Calculated properties

| crystal | symmetry | case | functional | remark | formation energy E_f [eV] |
|---|---|---|---|---|---|
| Ti3Si5C8 | Pm | neutral Ti vacancy (site 1 of 3), 32-atom cell, from the pure elements | HSE06 hybrid DFT | doubtful: it includes the strain energy of another functional's geometry | 4.12 |
| ZrPd3 | Pm-3m | neutral point defect V(Zr), 32-atom cell, Pd-rich | r2SCAN meta-GGA | - | -0.54 |
| PbSnSe2 | P-1 | neutral point defect V(Pb), 32-atom cell, from the pure elements | r2SCAN meta-GGA | doubtful | 1.16 |
| Sr2AuBiO6 | C2/m | neutral point defect Bi(i), 50-atom cell, from the pure elements | r2SCAN meta-GGA | - | 2.01 |
| Ti3Mn8Al | P3m1 | neutral Mn vacancy (site 1 of 4), 36-atom cell, from the pure elements | MACE-MPA-0 (machine-learned potential) | - | 2.74 |
| Sn3Sb2As | I4/mmm | neutral point defect V(Sb), 30-atom cell, from the pure elements | HSE06 hybrid DFT | doubtful: it includes the strain energy of another functional's geometry | 0.84 |
| Rh2Pt3 | I4/mmm | neutral Pt vacancy (next to 4 Pt and 8 Rh), 45-atom cell, Rh-rich | HSE06 hybrid DFT | doubtful: it includes the strain energy of another functional's geometry | 1.16 |
| Sc6PtBi2 | P31m | neutral point defect V(Bi), 27-atom cell, from the pure elements | r2SCAN+SOC | doubtful: it includes the strain energy of another functional's geometry | 3.36 |
| MgTl2SnTe4 | I-42m | neutral point defect V(Sn), 32-atom cell, from the pure elements | r2SCAN meta-GGA | - | 2.55 |
| Pd3NiSe6 | R3 | neutral point defect V(Pd) (site 1 of 3), 30-atom cell, from the pure elements | MACE-MPA-0 (machine-learned potential) | - | 1.05 |
| Sr2CoReO6 | P21/c | neutral O vacancy (site 2 of 3), 40-atom cell, from the pure elements | WC | not the ground state; doubtful: it includes the strain energy of another functional's geometry | 4.69 |
| AlB2P2As | P21 | neutral point defect V(B) (next to 4 P), 48-atom cell, from the pure elements | DFT (PBEsol) | - | 1.74 |
| InGaAs2 | Pmm2 | neutral Ga vacancy (site 1 of 2), 24-atom cell, from the pure elements | r2SCAN meta-GGA | doubtful | 3.60 |
| Zn4S2SeTe | P-4m2 | neutral point defect V(Se), 32-atom cell, from the pure elements | r2SCAN meta-GGA | - | 3.95 |
| Cu2In2SiS6 | Cc | neutral Cu vacancy (site 1 of 2), 44-atom cell, from the pure elements | DFT (PBEsol) | - | 0.76 |
| Ba2AgIn3Sn4 | P-4m2 | neutral point defect Ag(In) (5-fold site), 30-atom cell, from the pure elements | HSE06 hybrid DFT | doubtful: it includes the strain energy of another functional's geometry | -0.38 |
| CaCdI4 | C2/m | neutral O interstitial, 36-atom cell, from the pure elements | rVV10 | - | -0.76 |
| CoNi2Ga6 | P-3m1 | neutral He interstitial, 36-atom cell, from the pure elements | PET-OMat-S (machine-learned potential) | doubtful: the cell's symmetry or starting geometry may have kept it from a lower structure | 18.26 |
| ScInGaN3 | C2/m | neutral point defect V(Sc), 24-atom cell, from the pure elements | MACE-MPA-0 (machine-learned potential) | - | 6.03 |
| HgGa2Se2Te2 | C2 | neutral Se vacancy, 35-atom cell, from the pure elements | N12 | doubtful: it includes the strain energy of another functional's geometry | 2.12 |
| Cs3CuF6 | P-1 | neutral point defect V(Cs) (8-fold site), 30-atom cell, from the pure elements | HSE06 hybrid DFT | doubtful: it includes the strain energy of another functional's geometry | 6.23 |
| Al5P3Sb2 | Imm2 | neutral point defect V(P) (site 1 of 2), 50-atom cell, from the pure elements | mBEEF | doubtful: it includes the strain energy of another functional's geometry | 4.25 |
| BaPtAl2 | R3m | neutral Al vacancy (site 2 of 2), 32-atom cell, from the pure elements | SevenNet-l3i5 (machine-learned potential) | - | 0.75 |
| Ag3GeS4 | I-42m | neutral He interstitial, 32-atom cell, from the pure elements | r2SCAN+SOC | doubtful: it includes the strain energy of another functional's geometry | 0.65 |
| In5AlP3As3 | P1 | neutral point defect V(P) (site 3 of 3), 24-atom cell, from the pure elements | TM | doubtful: it includes the strain energy of another functional's geometry | 2.66 |
| kononovite (NaMgSO4F) | - | neutral point defect Mg(S), 32-atom cell, from the pure elements | WC | doubtful: it includes the strain energy of another functional's geometry | 6.59 |
| BaSrSi | F-43m | neutral point defect V(Si), 24-atom cell, from the pure elements | r2SCAN meta-GGA | - | 1.69 |
| MoPt3 | P4/mmm | neutral point defect V(Pt) (next to 12 Pt), 36-atom cell, Mo-rich | OFR2 | doubtful: it includes the strain energy of another functional's geometry | 1.13 |
| Au3VSe4 | P-43m | neutral point defect v(V), 32-atom cell, from the pure elements | DFT (PBEsol) | - | 3.08 |
| In8N3Sb5 | Cm | neutral point defect V(In) (site 1 of 8), 48-atom cell, from the pure elements | DFT-LDA | doubtful: it includes the strain energy of another functional's geometry | 0.98 |
| Sn5Ge3Si4 | P1 | neutral point defect V(Si) (next to 2 Si and 2 Sn), 24-atom cell, from the pure elements | DFT-LDA | doubtful | 1.50 |
| Sc2AgGa2 | P4/mbm | neutral Ga vacancy, 30-atom cell, from the pure elements | MS0 | doubtful: it includes the strain energy of another functional's geometry | 1.93 |